Computed values

PBEsol ΔSCF on r²SCAN geometries run on ZB InP, vacancy-hydrogen pair (Vac(P)–H(i)), charge +2, atom: In with 3 P at 2.50 to 2.51 Å, 3.0 Å from the defect (remark: such values missed their lab check, which had only other elements; one k-point can split like atoms by about 0.3 eV) finished: In 3d core-level shift relative to the perfect crystal = 0.94 eV
PBE0-D3(BJ)//ωB97X-D3(BJ) run on dissociative (e,2e) reaction of gas-phase HNiPr2 leading to neutral (CH3)2CHNHC(CH3)2 and the H⁺ ion, parent molecule: diisopropylamine finished: thermochemical reaction threshold ΔE(0 K) = 17.21 eV
HSE06 ΔSCF run on (001)Si/Si4O5N2 structure, Si atom (bonded to 4 O at 1.62 to 1.63 Å; 1.8 Å from the defect's centre; 4.2 Å into the amorphous Si4O5N2 from the interface) at an N vacancy (charge -1; 3.0 Å into the amorphous Si4O5N2 from the interface) in a stack (remark: atoms' shifts narrowly missed their lab check; one small model of the interface; atoms move off their sites; the frozen core made Si's shifts 12% too large in test molecules; includes this model's interface dipole) finished: Si 2p BE shift (zero at the mean line inside defect-free Si) = 3.30 eV
ωB97M-V//ωB97X-D3(BJ) run on dissociative attachment process e + HfCl3 → Cl⁻ + HfCl2 in the gas phase (remark: not checked against measurements) finished: thermochemical reaction threshold ΔE(0 K) = 1.46 eV
PBEsol run on 4H-SiC [P63mc], interstitial Mo, 4H polytype, neutral (remark: from a small supercell, whose images affect the defect strongly) finished: interatomic separation r(Mo-C) for the 3 C atoms closest to Mo = 2.19 Å, interatomic separation r(Mo-Si) for the 3 Si atoms closest to Mo = 2.20 Å, Mo–C distance (4th to 6th nearest C atoms) = 2.30 Å, Mo–Si distance (4th to 6th nearest Si atoms) = 2.47 Å
r²SCAN-D4//ωB97X-D3(BJ) run on gas-phase dissociative ionization e⁻ + W(vinyl)Cl5 → W(vinyl)Cl4⁺ + Cl + 2 e⁻ (remark: not checked against measurements) finished: thermochemical reaction threshold ΔE(0 K) = 10.07 eV
one-shot HSE06 on r²SCAN+rVV10 orbitals and geometries run on free-standing (110) film of 10 cation layers cut from zinc blende (F-43m) AlN, 5 H2O adsorbed per side per 54 Å², (2×2) surface unit cell, indices of the 4.4 × 4.4 × 4.4 Å bulk cell (remark: not checked against measurements) finished: ΔE vs. bulk WZ (P63mc) + free H2O at 0 K = -180.9 meV per cation, energy of the crystal that it was cut from relative to the bulk wurtzite (P63mc) phase = 51.4 meV per cation
PBEsol run on (001) face of silicon (2×1 structure, rest of the surface covered with H), band of the scissor of SiH2 bonded to two Si (one mode per cell) at the reacting site after the step Si2H6(g) → Si2H5* + H* (at the two atoms of one dimer (bare Si and bare Si)), 2.4 nm² surface cell (remark: not checked against measurements; the product may have lower forms; rough, from few k-points) finished: infrared band strength per cell, summed over the two in-plane axes = 13 km/mol
r²SCAN-D4/SMD//B3LYP-D4 run on the aqueous cleavage of the Si-Si bond of SiF-Si at a corner of a ten-atom cage cut from silicon and capped with H, as on a (111) face (a cluster model of silicon) by HF2⁻, 3 further explicit waters, etchant at 1 mol/L, associative path (remark: this method missed its lab check; the change with temperature is unreliable) finished: log10 of the Eyring rate constant per bond (s⁻¹) at 80 °C and 1 M etchant = -0.5
HSE06 run on alpha-Al2O3 [R-3c], S on O's site, net spin 0 μB at charge +4 and 1 μB at charge +3 (remark: it has rearranged away from the named sites; one charge is never the lowest (negative U); an unsure charge correction) finished: (4+/3+) thermodynamic transition level above the valence band edge = 3.64 eV, (4+/3+) thermodynamic transition level below the conduction band edge = 4.48 eV
LAK run on Bi4Ba3Li4 [Immm], r²SCAN geometry, a < b < c setting (remark: without dispersion, so weakly bound layers or chains may lie too far apart) finished: Sharvin conductance per unit area through the (111) plane = 0.0721 ×10¹⁵ S/m²
r²SCAN+rVV10 run on Al0.83Sc0.17N, layered hexagonal, buckling suppressed by constraint, La dopant on 12.5% of cation sites, unstressed, disorder represented by a single Al34Sc8La6N48 quasirandom cell finished: effective CN of N = 4.0, mean bond length around N = 2.002 Å
PBE0-D3(BJ)/SMD//B3LYP-D4 run on aqueous Ge(SiH3)(OH)2-SiH3 + HF2⁻ reaction (Ge–Si cleavage, SiGe cluster model), 1 further explicit water, etchant at 1 mol/L, associative path (remark: this method missed its lab check; the change with temperature is unreliable; rough, as its top isn't a saddle; with so few waters the separated reactants lie too high, so the etchant seems too reactive; ωB97M-V's barriers for Ge and SiGe are far above those from measured etch rates) finished: log10 of the Eyring rate constant per bond (s⁻¹) at 80 °C and 1 M etchant = -8.1
r2SCAN run on amorphous InGaZnO4 of low density (5.53 g/cm³), O atom (bonded to 1 In and 2 Ga; 2.41 Å from the defect) at an O vacancy (charge +2; the missing O was bonded to 1 In, 2 Ga and 1 Zn; nearest metals In at 2.4 Å, Ga at 2.5 Å, Zn at 2.5 Å, Ga at 2.7 Å and Ga at 3.3 Å) (remark: such values missed their lab check; a learned potential made the glass) finished: ¹⁷O C_Q = 6.47 MHz, η_Q = 0.31
ωB97M-V//r²SCAN+rVV10 run on α-cristobalite SiO2(101) with single silanols (one OH per surface Si) at 4.9 per nm², reaction O-Zr(C5H5)(NMe2)2* + H2O + H2O → O-Zr(C5H5)(NMe2)(OH)* + HNMe2 + H2O (co-reactant's ligand exchange; following O-H* + ZrCp(NMe2)3 → O-Zr(C5H5)(NMe2)2* + HNMe2; the grafted Zr is bonded to one O of the surface), 1.63 nm² supercell (remark: not checked against measurements) finished: coadsorption energy of the two molecules prior to reaction (negative when bound) = -1.22 eV, reaction energy ΔE, separated reactants → separated products = -0.49 eV, E(separated products, best site found) − E(separated reactants) = -0.57 eV, reaction energy to the adsorbed product state, referenced to the separated reactants, before desorption = -1.53 eV, total E_des of the two product gases = 1.04 eV
RPBE on rescaled rev-vdW-DF2 geometries run on hydrogen outdiffusion at the silicon-terminated (111) surface of C54 TiSi2, axes a < b < c, 1.5 H atoms/nm², from its most stable site up to 2.15 Å deep to that on the surface (remark: not checked against measurements; the clean surface is partly reconstructed) finished: ZPE-uncorrected overall barrier = 0.02 eV
r²SCAN+rVV10 run on clean Si(001)-2x1, one Sb in the nearest non-bonded like site of the top layer, reaction PH3(g) → PH2* + H* (dissociative adsorption) at the two atoms of one dimer (bare Si and bare Si), 2.36 nm² supercell (remark: this method missed its lab check on barriers) finished: TS energy vs. separated reactants = -0.57 eV, E_a,rev = 1.87 eV
PBEsol run on Rh_2 on monolayer h-BN, adsorption only, no surface reaction (remark: the same calculation in r2SCAN+rVV10 missed its lab check) finished: energy of the heaped or upright form less the flat-lying form = 0.68 eV
RPBE on r²SCAN+rVV10 geometries run on one Ni atom on free-standing graphene with a single C vacancy (remark: not checked against measurements; leaving the opening costs more) finished: cross-layer diffusion barrier starting at the landing site = 2.02 eV
r²SCAN+rVV10 run on InMe3 adsorbed on Ge(100)-(2×1), with one Cl on each dimer atom, coverage 0.78 per nm², reacted: split into InC2H6Cl (with Cl from the surface, unbound) and CH3 (on Ge), 1 In-C bond opened (remark: not checked against measurements; other products may be lower) finished: reactive adsorption energy from the gas (negative if exothermic) = -1.91 eV
RPBE ΔSCF on r²SCAN+rVV10 geometries run on bare Cu(111), Ge atom (in F3Ge; bonded to 3 F, and to Cu of the surface) of reacted GeF4 (split into F3Ge (on Cu) and F (on Cu)), coverage 1.14 per nm² (remark: its lab check passed, but had no case like this; a 3p hole stands in for the 3d one; other products may be lower) finished: Fermi-referenced Ge 3d5/2 XPS binding energy calibrated to a single measured peak = 30.48 eV
HSE06 ΔSCF on r²SCAN geometries run on monoclinic HfO2 [P21/c], C on O's site next to N on O's site, charge +3, on the O site with 3 Hf at 2.04 to 2.14 Å, atom: Hf with 5 O at 2.00 to 2.11 Å, 1 N at 2.33 Å and 1 C at 2.47 Å, 2.3 Å from the defect (remark: such values missed their lab check, which had only other elements; the frozen core may make Hf's shifts 10 to 20% too large) finished: Hf 4f core-level shift relative to the perfect crystal = 1.02 eV
optB88-vdW//r²SCAN+rVV10 run on amorphous Ta2O5 with 4.7 OH per nm², reaction [C2H3O2]H* + HfCl4 → [C2H3O2]HfCl3* + HCl at a full inhibitor layer of acetic acid (bound by AcOH + OH* → C2H3O2* + H2O; 3.9 per nm²), 1.27 nm² cell (remark: not checked against measurements; an unconfirmed saddle; one patch of a glass that a learned potential made; the slab has a lower form) finished: apparent activation energy relative to the separated reactants = -0.48 eV, activation energy from the adsorbed state = 1.33 eV
HSE06 run on rutile SnO2 [P42/mnm], interstitial H, charge +1 finished: minimum hydrogen–oxygen separation r_min = 0.98 Å, spring constant for stretching between hydrogen and the closest oxygen atom = 41.5 eV/Å², H–O distance to the 2nd nearest O atom = 2.08 Å, radial H–O force constant k_r (2nd closest neighbouring O atom) = -1.6 eV/Å², H–O distance (3rd to 4th nearest O atoms) = 2.32 Å, H–O bond-stretching force constant k (3rd–4th closest O atoms) = -0.6 eV/Å²